Sn on Ga's site near the interface of amorphous SiO2 on amorphous InGaZnO4 (model 2), 6.3 Å into the amorphous InGaZnO4 from interface 1, at a site bonded to 4 O | HSE (remark: one site in one model; shallow levels aren't counted) | equilibrium charge state over the entire bandgap of amorphous InGaZnO4: 1 e